Calculated properties

clean Mo(110), surface Mo atom (bonded to 10 Mo, and to 2 C of the adsorbate; 0.1 Å above the adsorbate-free surface's top heavy atom; one of 2 alike) beside intact adsorbed benzene, surface concentration Γ = 0.89 nm⁻²; r²SCAN+rVV10; minimum Mo–Mo bond length 2.72 Å; largest bond length d(Mo–Mo) 3.16 Å; length of the shortest molybdenum–carbon bond to the adsorbate 2.21 Å; longest Mo–C(ads) bond length 2.55 Å